When an O vacancy with added F near the interface of amorphous Al₂O₃ on monolayer MoS₂ (depth in a-Al₂O₃ = 1.5 Å, relative to interface 1) is calculated with HSE06+D3(BJ) (remark: one site in one model; includes a wider rearrangement of the stack; a lower structure may be missing; not checked against measurements), the F binding energy vs. the free atom, positive when bound, EF at the 1L-MoS₂ VBM is 4.03 eV, the binding energy of F relative to the free atom (positive = bound), Fermi energy at the gap centre of monolayer MoS₂ is 5.09 eV and the binding energy relative to a free F atom, positive if bound, Fermi level at the conduction-band bottom of 1L MoS₂ is 6.15 eV. We ran r2SCAN meta-GGA on a near-interface V_O–F defect in the Al₂SiO₅/GaN(0001) stack (amorphous Al₂SiO₅ on GaN(0001) (Ga face), interface no. 1, 0.8 Å from the interface into the Al₂SiO₅) (remark: one site in one model; not checked against measurements) and found that its E_bind of F (isolated-atom reference, positive = stable against loss of the atom), same charge +1 with and without the atom is 6.29 eV and its energy gain on capture of a neutral F atom from vacuum (Fermi level at the GaN conduction-band minimum, positive if exothermic) is 6.12 eV. When substitutional tungsten (W_Ga) with additional fluorine near the a-HfO₂/a-InGaZnO₄ heterointerface (depth in a-InGaZnO₄ = 2.8 Å, relative to interface 1) is calculated with HISS (remark: one site in one model; its depth differs with its charge; not checked against measurements), the E_bind of F (isolated-atom reference, positive = stable against loss of the atom), same charge +2 with and without the atom is 4.58 eV.